{"formula": "IrLuGe", "sg": "Pnma", "xc": "GGA-PBEsol", "ΔH_f [eV per atom]": -0.95}